Computed values

PET-OMAD-S (machine-learned potential) gives Y5Sc3As2P6 in R-3m a shear modulus (Hill average) of 55.91 GPa, a Young's modulus (Hill average) of 138.6 GPa, an elastic constant C11 of 158.7 GPa, an elastic constant C12 of 45.62 GPa, an elastic constant C13 of 61.93 GPa and an elastic constant C33 of 143.1 GPa.
SevenNet-0+D3(BJ) (machine-learned potential) predicts that Na2PdCl6 in R-3 has a shear modulus (Hill average) of 5.71 GPa, a Young's modulus (Hill average) of 15.46 GPa, an elastic constant C11 of 31.77 GPa, an elastic constant C12 of 16.51 GPa, an elastic constant C13 of 11.10 GPa and an elastic constant C33 of 23.01 GPa.
vdW-DF2 predicts that the calcium tin sulfide CaSnS2 in P4/mmm has a shear modulus (Hill average) of 30.45 GPa, a Young's modulus (Hill average) of 76.07 GPa, an elastic constant C11 of 92.48 GPa, an elastic constant C12 of 38.73 GPa, an elastic constant C13 of 20.63 GPa and an elastic constant C33 of 109.8 GPa.
rigid-ion Morse (force field) gives Ti2GeO6 in C222 a shear modulus (Hill average) of 18.57 GPa, a Young's modulus (Hill average) of 52.39 GPa, a highest zone-centre vibration of the computed cell of 1006 cm⁻¹, a Poisson's ratio (Hill average) of 0.411, a longitudinal speed of sound in a polycrystal of 6.813 km/s and a transverse speed of sound in a polycrystal of 2.652 km/s.
vdW-DF-cx gives SrHOI in C2/m a shear modulus (Hill average) of 7.37 GPa, a Young's modulus (Hill average) of 20.14 GPa and a Poisson's ratio (Hill average) of 0.366.
PBEsol predicts that the Li-Nb-Co-Al compound LiNbCoAl in F-43m has a shear modulus (Hill average) of 100.3 GPa, a Young's modulus (Hill average) of 247.6 GPa, an elastic constant C11 of 263.3 GPa, an elastic constant C12 of 101.1 GPa, an elastic constant C44 of 115.6 GPa and a Poisson's ratio (Hill average) of 0.234.
rVV10 gives W4Te3S5 in Cm a shear modulus (Hill average) of 31.92 GPa, a Young's modulus (Hill average) of 78.77 GPa, an energy of mixing from WS2 and WTe2 in the P63/mmc structure of 24.89 meV/atom and a Poisson's ratio (Hill average) of 0.234.
PBEsol gives Cs4STe in R-3m (remark: doubtful: it relaxed to a cell whose proportions differ from the given one's by over 8%) a shear modulus (Hill average) of 4.52 GPa, a Young's modulus (Hill average) of 12.16 GPa, a Poisson's ratio (Hill average) of 0.346, a longitudinal speed of sound in a polycrystal of 2.233 km/s, a transverse speed of sound in a polycrystal of 1.083 km/s and an elastic Debye temperature of 98.54 K.
HSE06 predicts that BaCaO2 in P4/mmm has a shear modulus (Hill average) of 49.31 GPa, a Young's modulus (Hill average) of 124.7 GPa, an energy of mixing from BaO and CaO in the Fm-3m structure of 193.7 meV/atom, a Poisson's ratio (Hill average) of 0.265, a longitudinal speed of sound in a polycrystal of 5.642 km/s and a transverse speed of sound in a polycrystal of 3.191 km/s.
r²SCAN predicts that the scandium indium chromium oxide ScIn2CrO6 in R3 has a shear modulus (Hill average) of 84.35 GPa, a Young's modulus (Hill average) of 220.3 GPa, an elastic constant C11 of 326.1 GPa, an elastic constant C12 of 160.4 GPa, an elastic constant C13 of 127.3 GPa and an elastic constant C33 of 247.8 GPa.
PET-OMat-S (machine-learned potential) gives the Fe-Co-Ni compound FeCo2Ni5 in Cmmm a shear modulus (Hill average) of 90.20 GPa, a Young's modulus (Hill average) of 232.7 GPa, a highest zone-centre vibration of the computed cell of 274.5 cm⁻¹, an energy of mixing from Co3Ni5 and Fe3Ni5 in the Cmmm structure of 0.153 meV/atom, a Poisson's ratio (Hill average) of 0.290 and a longitudinal speed of sound in a polycrystal of 5.854 km/s.
PET-MAD-S 1.6 (machine-learned potential) predicts that HfTaW2Si4C8 in Cm has a shear modulus (Hill average) of 103.9 GPa, a Young's modulus (Hill average) of 267.3 GPa, a highest zone-centre vibration of the computed cell of 808.3 cm⁻¹, an energy of mixing from HfWSi2C4 and TaWSi2C4 in the P3m1 structure of -4.017 meV/atom, a Poisson's ratio (Hill average) of 0.286 and a longitudinal speed of sound in a polycrystal of 6.556 km/s.